Calculated properties

The (10-14) face of VTiO3 in R3c, no. 161 was studied in r2SCAN+U, where its γ_surf equals 1.65 J/m².
Within DFT-r2SCAN, the (0001) surface of WSi2N4 in P63/mmc is found to have a γ_surf of 0.05 J/m².
Within DFT-r2SCAN, the (100) face of Zr4Sr4O11 in Pm, no. 6 is found to have a γ_surf of 1.28 J/m².
Within DFT-r2SCAN, the (112) face of AuK3O2 in Ibam, no. 72 is found to have a γ_surf of 0.31 J/m².